Simulation summary

bimolecular surface step from Al(N(CH3)2)2* + Ta(CH3)3Cl2* to Al(N(CH3)2)2Cl* + Ta(CH3)3Cl* on Al3Ta(110) terminated by Al atoms by rev-vdW-DF2 (remark: this method puts whole depositions too far uphill; an adsorbed state has a lower form, perhaps behind a barrier) -> reaction energy (each species adsorbed separately) -2.46 eV
decomposition of adsorbed Ta(NH)Br3 to adsorbed TaNBr3 and adsorbed H on the nitrogen-terminated (10-11) face of ε-TaN by rev-vdW-DF2 (remark: this method puts whole depositions too far uphill) -> reaction energy (each species adsorbed separately) -1.10 eV
the reaction SiClN(CH3)2* → SiN(CH3)2* + Cl* on Ni/Si-terminated NiSi(111) by RPBE//rev-vdW-DF2 (remark: not checked against measurements; the surface itself rearranges) -> reaction energy (each species adsorbed separately) -0.43 eV
methylated a-SiO2 (SiOCH model) with 2.8 Si-CH3 and 1.4 OH per nm², reaction O-H* + Ru(C6H6)(chd) → O-Ru(chd)(C6H6·H)* (Ru(C6H6)(chd) = (benzene)(1,3-cyclohexadiene)ruthenium), lateral cell area: 1.45 nm² by r2SCAN+rVV10 (remark: not checked against measurements; one patch of a glass that a learned potential made; the slab may have a lower form) -> reaction energy (from the separated reactants to the adsorbed products) -0.03 eV
reaction Ru(PhEt)(chd)* + O* → Ru(cyclo[CH2CHCHCHCHCH])(PhEt)* + OH* on Ru(0001), PhEt: ethylbenzene, chd: 1,3-cyclohexadiene by RPBE//rev-vdW-DF2 (remark: this method puts whole depositions too far uphill) -> reaction energy (each species adsorbed separately) -0.20 eV
bare TiN(100), reaction MoO2Cl2 → MoO2Cl* + Cl* at a full inhibitor layer of hexanethiol (bound by HexSH → C6H13S* + ½ H2; 5.6 per nm²), 1.78 nm² cell by r2SCAN+rVV10 (remark: not checked against measurements; other bonds change too; the inhibitors move aside, over an unknown barrier) -> reaction energy (from the separated reactants to the adsorbed products) -1.57 eV
otherwise clean silicon (001)-(2×1) surface, reaction Br* + H* → HBr(g) (recombinative desorption) at neighbouring atoms of two dimers in one row (Ge-Br and Ge-H), 2.36 nm² slab cell by HSE06-D3(BJ)//r2SCAN+rVV10 (remark: not checked against measurements; a state with two lone dangling bonds may have a lower, spin-polarized form) -> reaction energy (to the separated products) 2.00 eV
the reaction SiHCl3* → SiCl3* + H* on Co(0001) by optB88-vdW//rev-vdW-DF2 (remark: not checked against measurements) -> reaction energy (each species adsorbed separately) -1.35 eV
dissociation of adsorbed AlCl2I into adsorbed AlClI and Cl on the Al/Ni-terminated NiAl(110) surface by RPBE//rev-vdW-DF2 (remark: this method puts whole depositions too far uphill; a pose with a barely broken bond is lower) -> reaction energy (each species adsorbed separately) 0.29 eV
hydrogenated amorphous silicon carbonitride (SiCN:H) with 21% H (modelled as Si46N32C26H28), reaction Si-H + H2O → Si-OH + H2 of one molecule with one Si-H bond, at one 1.49 Å bond picked for a low transition state and for a low product, with the attacked Si bonded to 1 H and 3 N, and the leaving H to 1 Si by rev-vdW-DF2 on r2SCAN+rVV10 geometries (remark: the same calculation in r2SCAN+rVV10 missed its lab check on reaction energies; the glass is a bond-switching model; this glass's gap and easiest reactions may be those of defects) -> reaction energy (from the free gas and the empty glass, with the by-product removed to the gas, negative if favourable) -1.28 eV
dissociation of adsorbed AlH(CH3)Cl into adsorbed Al(CH3)Cl and H on the Al/Co-terminated CoAl(110) surface by optB88-vdW//rev-vdW-DF2 (remark: this method puts whole depositions too far uphill) -> reaction energy (each species adsorbed separately) -0.11 eV
amorphous Al2O3 surface with an OH density of 7.2 nm⁻², reaction MoF6 → MoF5* + F* at a full inhibitor layer of ethanol (bound by EtOH + OH* → C2H5O* + H2O; 5.4 per nm²), less one molecule per cell,, lateral cell area: 1.11 nm² by optB88-vdW//r2SCAN+rVV10 (remark: not checked against measurements; one patch of a glass that a learned potential made; other bonds change too; the slab has a lower form) -> reaction energy (from the separated reactants to the adsorbed products) -1.07 eV
phosphosilicate glass (P/Si molar ratio 0.125, simulated as Si32P4O74), reaction Si-O + HBr → Si-Br + H-O of one molecule with one Si-O bond, attack on Si bonded to 4 O, cleaving one typical 1.62 Å bond to O that bridges 2 Si at 148° by r2SCAN on r2SCAN+rVV10 geometries (remark: the same calculation in r2SCAN+rVV10 missed its lab check on reaction energies; the glass is a bond-switching model) -> reaction energy (from the free gas and the empty glass, negative if favourable) 1.56 eV
reaction Al(Me-amd)* → Al* + Me-amd* on Al-terminated θ-CuAl2(001) precovered with 10.9 Al per nm², 1.46 nm² cell, Me-amd: N,N'-dimethylacetamidinate by rev-vdW-DF2 (remark: this method puts whole depositions too far uphill; the surface itself rearranges; an adsorbed state may be short-lived) -> reaction energy (each species adsorbed separately) -0.15 eV
surface reaction CCHCHCCHC_ads → CCHCHC_ads + CHC_ads on Rh(111) with a N precoverage of 4.0 × 10¹⁴ atoms/cm², simulation cell of 1.01 nm² in the surface plane by r2SCAN+rVV10//rev-vdW-DF2 (remark: not checked against measurements; the layer rearranges into a higher form than its reference, and a lower one may exist; the slab's lower magnetic state isn't used) -> reaction energy (each species adsorbed separately) 0.50 eV
SiF3CH3* → CH3* + SiF3* over the Si-terminated (011) facet of PtSi (b < a < c) by RPBE//rev-vdW-DF2 (remark: not checked against measurements) -> reaction energy (each species adsorbed separately) -0.99 eV